[PBE+D3(BJ)] BiSbTe₃ [C2/m, monoclinic], nanosheet, 2-layer: mean electron effective mass = 0.09 m_e
[PBEsol+U] CdZnAl₂Ga₂O₈ [Imm2, orthorhombic]: mean electron effective mass = 0.27 m_e
[PBE+D3(BJ)] InAlO₃ [C2/m, monoclinic]: mean electron effective mass = 0.29 m_e
[PBE+D3(BJ)] Bi₂ScSbSe₂Te₄ [Pm, monoclinic] (remark: doubtful): mean electron effective mass = 0.31 m_e
[GGA-PBE] Cs₄BiNbBr₉Cl₃ [Cm, monoclinic] (remark: doubtful): mean electron effective mass = 3.66 m_e
[GGA-PBEsol] Ga2Al3P2As3 [Imm2]: mean electron effective mass = 0.20 m_e
[GGA-PBE] K₃B₂Ta₂NbO₁₂ [Amm2, orthorhombic]: mean electron effective mass = 0.61 m_e
[LDA] ordered Sn₀.₅Ge₀.₅Se [Pmc2₁, orthorhombic], nanosheet, 1-layer-thick film: mean electron effective mass = 0.31 m_e
[GGA-PBE] PbZnO₂ [P4mm, tetragonal], nanosheet, 2-layer: mean electron effective mass = 0.38 m_e
[rSCAN] ε-InSe [P-6m2]: mean electron effective mass = 0.10 m_e; vs measured: InSe (phase not stated): electron mass = 0.143 m_e
[r²SCAN+rVV10] Al₂TaNbO₈ [Cm, monoclinic]: mean electron effective mass = 2.67 m_e
[PBE+D3] Na₂Ba₆BiSbO₁₂ [R3̄, rhombohedral]: mean electron effective mass = 0.68 m_e
[LDA] BN (boron nitride) [P6̄m2, hexagonal], nanosheet, 2-layer (remark: doubtful): mean electron effective mass = 0.49 m_e
[GGA-PBEsol] MnZrO₃ [R3c, rhombohedral] (remark: not the ground state): mean electron effective mass = 2.13 m_e
[GGA-PBEsol] PbSbAsO₆ [P312, trigonal]: mean electron effective mass = 0.36 m_e
[GGA-PBEsol] K₄SnI₆ [Pbam, orthorhombic]: mean electron effective mass = 0.77 m_e
[r²SCAN+D4] In4Ga2Se5S [Cm], sheet, 1 layer: mean electron effective mass = 0.22 m_e
[LAK] BaSrHfTiO₆ [Pmmm, orthorhombic]: mean electron effective mass = 0.75 m_e
[GGA-PBE] Cd₃HgSeS₃ [Pm, monoclinic]: mean electron effective mass = 0.07 m_e
[LAK] Hf₆ZrSnO₁₆ [Amm2, orthorhombic]: mean electron effective mass = 1.09 m_e
[rev-vdW-DF2] MoO₂Br₂ (molybdenum dibromide dioxide) [Cc, monoclinic] (remark: doubtful): mean electron effective mass = 0.99 m_e
[GGA-PBE] Al₆AsP₂Sb₃ [Cm, monoclinic]: mean electron effective mass = 0.15 m_e
[GGA-PBEsol] GaAl₄As₂P₃ [P1, triclinic] (remark: doubtful): mean electron effective mass = 0.32 m_e
[r²SCAN] Zn₃Cd₅S₄Se₂Te₂ [Cm, monoclinic]: mean electron effective mass = 0.13 m_e